Calculated properties

1. Ta dissolved in Ir at 650 K: DFT (r2SCAN) grain boundary segregation free energy -0.248 eV, E_seg at the most stable site -0.356 eV, excess volume per solute atom 2.865 Å3
2. CuTe/Ge (100): r2SCAN with HSE06 band edges (remark: this method failed its lab check) n-SBH 0.33 eV, p-SBH 0.32 eV
3. L12 CuAu₃ (100)/tetragonal Cs₂HgO₂ (001) stack: r2SCAN+rVV10 closest atomic contact across the interface 3.52 Å, interface dipole 2.35 eV
4. orthorhombic RuSb₂ (101)/tetragonal K₂PdCl₄ (001) interface: r2SCAN+rVV10 with HSE06 band edges valence band offset (film relative to the substrate) 2.31 eV, conduction band offset (film relative to the substrate) -0.22 eV
5. bcc Na (100)/hexagonal InN (112̄0) stack: r2SCAN+rVV10 closest atomic contact across the interface 2.25 Å, interface dipole -2.08 eV
6. orthorhombic GeSe (100)/orthorhombic MgB₄ (100) interface: r2SCAN+rVV10 with HSE06 band edges valence band offset (film relative to the substrate) -1.35 eV, conduction band offset (film relative to the substrate) -0.69 eV
7. C2/c Y2SiO5(11-1) on P63/mmc Ru(10-11): r2SCAN+rVV10 (remark: an idealized interface; this method failed its lab check) inverse interfacial capacitance density at fixed ionic positions 0.1 m²/F, frozen-ion interfacial contribution to the equivalent oxide thickness 0.0 Å
8. I4/mmm Sr3Ti2O7(001) on C2/c Bi2Se3O10(100): r2SCAN+rVV10 with HSE06 band edges valence band offset (film relative to the substrate) 1.22 eV
9. amorphous Ga1O0.91N0.39 on GaN: DFT (r2SCAN) (remark: a learned potential made the glass) volumetric mass density of the gate dielectric 5.217 g cm⁻³, ion-clamped dielectric constant of the insulator 4.152
10. trigonal BiPO₄ (101̄0)/zircon-type YVO₄ (100) stack: r2SCAN+rVV10 closest atomic contact across the interface 2.23 Å
11. RhGa/Ge (111): DFT (r2SCAN) energy per unit interface area 0.69 J m-2
12. crystalline TaYN₂ on a-Al₂O₃, with 4.5 interfacial O atoms per nm²: r2SCAN with HSE06 band edges (remark: a learned potential made the glass; doubtful) p-SBH 4.418 eV
13. hexagonal Ta₄AlC₃ (0001)/rhombohedral FeBO₃ (0001) stack: r2SCAN+rVV10 (remark: this method failed a lab check: work of separation) interfacial work of separation 2.83 J m-2
14. orthorhombic GeSe (001)/tetragonal Sr₄As₂O (001) stack: r2SCAN+rVV10 interfacial work of separation 0.83 J m-2, closest atomic contact across the interface 2.38 Å, interface dipole 0.82 eV
15. amorphous Al0.8Sr0.2O1.02N0.25 on InP: dielectric-dependent PBE0 (remark: a learned potential made the glass; this method failed its lab check) theoretical insulator band gap 5.492 eV
16. stannite Cu₂CdGeTe₄ (110)/orthorhombic ScAlN₂ (110) [wurtzite (10-10)] interface: r2SCAN+rVV10 with HSE06 band edges valence band offset (film relative to the substrate) 1.15 eV, conduction band offset (film relative to the substrate) -2.53 eV